{"formula": "ScPtGe (scandium platinum germanide)", "sg": "P63mc, #186", "xc": "r2SCAN", "calculated E_g [eV]": 0.00}
{"formula": "Y2SnSe4", "sg": "Cmcm", "xc": "HSE06", "calculated E_g [eV]": 1.54}
{"formula": "Ca2CuIrO6", "sg": "P-1", "xc": "r2SCAN+U", "calculated E_g [eV]": 0.50}
{"formula": "SrMn2(PO4)2", "sg": "P-1", "xc": "HSE06", "calculated E_g [eV]": 5.00}
{"formula": "WRb2Br4Cl2", "sg": "C2/m, #12", "xc": "HSE06", "calculated E_g [eV]": 1.20}
{"formula": "Na3EuI6", "sg": "C2", "xc": "HSE06", "calculated E_g [eV]": 0.75}
{"formula": "Rb6AgF8 (rubidium silver fluoride)", "sg": "P-1, #2", "xc": "HSE06", "calculated E_g [eV]": 2.91}
{"formula": "Li2UI6", "sg": "P-31c", "xc": "r2SCAN+rVV10", "calculated E_g [eV]": 0.98}
{"formula": "NbP2Se6", "sg": "P1", "xc": "HSE06", "calculated E_g [eV]": 1.11}
{"formula": "BaYF5", "sg": "P21/m", "xc": "HSE06", "calculated E_g [eV]": 8.84}
{"formula": "NaSb", "sg": "P21/c", "xc": "HSE06", "calculated E_g [eV]": 0.90, "experiment": "band gap = 0.82 eV"}
{"formula": "AgRb2Cl2F2", "sg": "I4/mmm, #139", "xc": "HSE06", "calculated E_g [eV]": 0.00}